First-principles data

1. V_O + S near the HfO₂/Si(001) interface, 0.3 Å into the amorphous HfO2 from interface 1, the upper (001) face of Si against HfO2: DFT-HSE06 (remark: one site in one model; the defect moves or rebonds away from this site; a nearby site is lower; not checked against measurements) E_b(S) at constant q = 0 (vs. free S atom, E_b > 0 means bound) 4.50 eV, dissociation energy to release a free S atom with the Fermi level at the CBM of Si (positive if bound) 4.50 eV
2. O vacancy with added S near the amorphous La₂O₃/amorphous SiO₂ interface, 0.5 Å into the amorphous La2O3 from interface 1: HISS (remark: one site in one model; not checked against measurements) E_b(S) at constant q = +1 (vs. free S atom, E_b > 0 means bound) 3.88 eV, E_b(S) at constant q = 0 (vs. free S atom, E_b > 0 means bound) 5.20 eV, binding energy with respect to atomic S (positive = exothermic binding) at E_F = E_V + E_g/2 of amorphous La₂O₃ 5.20 eV